When intact adsorbed Ti(OMe)4 on adsorbate-free Rh(111) (1.01 nm⁻² coverage) is calculated with r2SCAN on r2SCAN+rVV10 geometries, the work function with the adsorbate present is 4.14 eV.
When Co(iPr-amd)2 adsorbed on Co/Si-terminated CoSi(100) precovered with 20.5 Co per nm² (1.56 nm² cell, iPr-amd: N,N'-diisopropylacetamidinate) is calculated with optB88-vdW//rev-vdW-DF2 (remark: the same calculation in rev-vdW-DF2 missed its lab check on clean surfaces), the energy of adsorption (negative = exothermic) is -5.08 eV.
We ran BEEF-vdW on rev-vdW-DF2 geometries on an ordered monolayer of the alkyne C14H26 (R-C≡CH → RCC* + ½ H2, R = dodecyl) on bare Ag(111) substrate (4.63 × 10¹⁴ molecules/cm², 1 per cell) (remark: not checked against measurements) and found that its energy change per molecule on reaction of the gas with the uncoated surface (negative if energy is released) is -0.41 eV and its substrate work function before coating is 4.65 eV.
We ran LDA on PBEsol geometries on C atoms dispersed at random in the lattice interstices of nickel monoaluminide (NiAl) (#221) (11.8 per 100 lattice sites, initial site selected by a machine-learning potential) (remark: the interstitials may not be on their most stable site; many interstitials left their starting site; a cell changed shape, which a film might not allow) and found that its ΔE per interstitial on starting from the DFT-chosen site rather than the original one is -0.03 eV.
When the etch step (*N)2SiF2 + HF(g) + H2O(g) → (*N)SiF3 + *NH + H2O(g) (HF breaking the Si-N back bond, with H2O as the proton's relay; once the site has reacted with 1 HF; the site also has a dative bond to *NH2) on β-Si3N4(0001) passivated by 6.0 NH2 and 6.0 NH per nm² (simulation cell with a 1.50 nm² cross-section parallel to the surface) is calculated with HSE06-D3(BJ)//r2SCAN+rVV10 (remark: not checked against measurements; a better way to the gas may need less), the desorption energy of the product molecule is 0.40 eV.
When aqueous [Cu(C6H18N4)(H2O)]²⁺ (square pyramidal, doublet, ligand bound by 4 amine N; ligand, in any protonation state: triethylenetetramine) is calculated with ωB97M-V/SMD//B3LYP-D4 with no outer waters, the minimum Wiberg bond index between Cu and the ligand's amino N is 0.22, the highest Wiberg bond order from Cu to the ligand's amine N is 0.23 and the Wiberg bond order between Cu and coordinated water is 0.07.
When t-phase (P42/nmc) Hf0.5Zr0.5O2 with Al and Gd dopants on 6.25% and 6.25% of the cation sites and compensating vacancies on 3.12% of the O sublattice (0 GPa, Hf14Zr14Al2Gd2O62 quasirandom supercell, single configuration) is calculated with HSE06 on r2SCAN+rVV10 geometries (remark: the same calculation in r2SCAN+rVV10 missed its lab check; the tetragonal cell is distorted, and is tetragonal only on average), the ΔE vs. Pca2_1 is -59.9 meV per formula unit.
When the etch step *Ta + *OH + HF(g) → *Ta-F + H2O(g) (HF turning OH into H2O) on amorphous Ta2O5 with a surface OH concentration of 4.7 × 10¹⁴ cm⁻² (before the step the site Ta has bonds to O of 1.90, 1.90, 1.90, 2.04, 2.09 and 2.10 Å, 1.27 nm² slab cell) is calculated with r2SCAN+rVV10 (remark: one patch of a glass that a learned potential made; the saddle covers only a later part of the step; the surface is metastable, as it has a lower form; so low a frequency is only rough), the lower limit of the transition-state imaginary vibrational frequency is 143 cm⁻¹.
We ran r2SCAN+rVV10 on SiH2(NHtBu)2 adsorbed on bare Pt(111) (coverage 0.60 per nm², reacted: split into SiC8H20N2 (on Pt) and 2 × H (on Pt), 2 Si-H bonds opened) (remark: this method missed its lab check; other products may be lower) and found that its reactive adsorption energy relative to the gas-phase molecule (negative = exothermic) is -4.85 eV.
When the reaction N-H* + WF6 → N-WF5* + HF (first ligand exchange) on (10-10) surface of GaN with one NH2 group on each outermost gallium atom and one hydrogen atom on each outermost nitrogen atom (calculated in a cell of 0.99 square nanometers) is calculated with r2SCAN+rVV10 (remark: other bonds change too), the change in the supercell dipole moment along the outward surface normal from the pre-reaction surface to the TS is -1.08 e Å, the energy of the slab's highest occupied state with respect to vacuum after reaction and desorption of any gaseous byproduct is -7.06 eV, the lowest unoccupied energy level of the product slab with respect to vacuum, without any gaseous by-product is -4.47 eV and the outward dipole moment change Δμ per cell after the reaction step, relative to the surface before it, excluding any gas-phase product is -1.08 e Å.
When AsH3 adsorbed on the clean Al(111) surface (molecularly adsorbed at 0.91 per nm²) is calculated with r2SCAN+rVV10, the Δφ upon adsorption is -0.51 eV.
When NiCp2 adsorbed on Al-terminated Ni2Al3(10-11) is calculated with detailed balance with unit sticking on RPBE//rev-vdW-DF2 (remark: the same calculation in rev-vdW-DF2 missed its lab check on binding energies), the common logarithm of the desorption rate coefficient k_des in s⁻¹ at 200 °C is 9.7, the common logarithm of the desorption rate coefficient k_des in s⁻¹ at 300 °C is 11.2 and the common logarithm of the desorption rate coefficient k_des in s⁻¹ at 400 °C is 12.2.